Q: What does r2SCAN give for IrB (space group #63)?
A: The mean atomic volume is 10.3 Å³ per atom.

Task: estimate the r2SCAN+SOC result for GaNbZrC (space group #186).
Answer: mean atomic volume 15.6 Å³ per atom

Task: estimate the PBEsol result for CuMoBa₂N (space group #123).
Answer: mean atomic volume 24.9 Å³ per atom

Q: What does HSE06 give for NaSe (space group #12)?
A: The mean atomic volume is 24.6 Å³ per atom.

Q: What does r2SCAN+rVV10 give for PbHgCu₂S₄ (space group #121) (biaxially strained by +2% in the (001) plane)?
A: The mean atomic volume is 22.1 Å³ per atom.

Q: What does PBEsol give for Ni2AuIn (space group P4/mmm)?
A: The mean atomic volume is 14.1 Å³ per atom.

Q: What does r2SCAN give for Al₃InP₃Sb (space group #156)?
A: The mean atomic volume is 23.9 Å³ per atom.

Task: estimate the SevenNet-0 (machine-learned potential) result for gamma-AlTi (space group #123).
Answer: mean atomic volume 16.2 Å³ per atom

Task: estimate the HSE12 result for K3ScCl6 (space group R-3) (+0.8% uniaxial strain along [0001]).
Answer: mean atomic volume 31.2 Å³ per atom

Task: estimate the r2SCAN result for InGd₂CaS (space group #123) (remark: not the ground state).
Answer: mean atomic volume 29.0 Å³ per atom

Q: What does PBEsol give for GaAl2BAs4 (space group R3m)?
A: The mean atomic volume is 20.5 Å³ per atom.

Q: What does PBEsol+D3 give for Tl₂RbKO₂ (space group #8)?
A: The mean atomic volume is 23.7 Å³ per atom.